First-principles data

Within r2SCAN+rVV10, CsCu3Te2 [P-3m1, trigonal] is found to have a cell volume per atom of 33 Å3/atom.

RbCu4S3 [P4/mmm, tetragonal] was studied in DFT (r2SCAN), where its electron-phonon resistivity at 300 K equals 87 μΩ cm.

Within hybrid DFT (HSE06), NaOsAlH6 [P312, trigonal] is found to have a computed E_gap of 3.5 eV.

Within hybrid DFT (HSE06), GeSiO3 [R-3] is found to have a computed E_gap of 3.9 eV.